## Ge5C7 in Cm, -2.4% biaxial strain in the (001) plane
DFT-PBEsol results
remark: doubtful: the cell isn't fully relaxed
density of electronic states g(E) within roughly 0.4 eV on either side of the Fermi level: 0.233 states/eV per atom
E_strain: 11.37 meV atom⁻¹
average in-plane stress (tensile positive): -6.905 GPa

## SiSn in I-4, -1.6% biaxial strain in the (001) plane
DFT (LDA) results
reciprocal of the direction-averaged inverse hole effective mass: 0.101 m_e

## hexagonal Pb₂Zr₃HfAs₂ in P6̄m2, #187
DFT (LDA) results
density of electronic states g(E) within roughly 0.4 eV on either side of the Fermi level: 0.687 states/eV per atom

## triclinic C₉H₈BrNS in P1̄, #2
HSE06+BSE results
Eb^exc of the direct-exciton ground state: 2.167 eV
energy of the lowest optically active exciton: 2.294 eV

## Mg2Be3SSe4 in R3m
DFT-PBEsol results
calculated band gap: 2.17 eV

## tetragonal PdRhLaSbAs in P4/nmm, #129
OFR2 results
calculated band gap: 0.00 eV

## orthorhombic silver gallium telluride in Amm2, #38, -0.8% uniaxial strain along [010]
DFT-r2SCAN results
lattice parameter a: 8.944 Å
lattice parameter b: 8.763 Å
lattice constant c: 12.70 Å
theoretical density: 5.777 g/cm³
mean nearest-neighbour (NN) spacing: 2.661 Å
shortest bond length from Ga to its first coordination sphere: 2.612 Å
experimental value: unstrained AgGaTe2 (chalcopyrite, I-42d): density = 6.05 g/cm³ (X-ray)

## tetragonal RhTi₂ in I4/mmm, #139, +3% uniaxial strain along [001]
DFT-r2SCAN results
lattice parameter a: 3.023 Å
lattice constant c: 10.11 Å
theoretical density: 7.143 g/cm³
mean nearest-neighbour (NN) spacing: 2.686 Å
shortest bond length from Rh to its first coordination sphere: 2.686 Å
d_max from Rh to its first coordination shell: 2.686 Å
experimental value: unstrained RhTi2 (MoSi2 type, I4/mmm): a = 3.06, c = 9.81 Å (alloy with 30 at.% Rh); unstrained RhTi2 (phase not stated): density = 6.76 g/cm³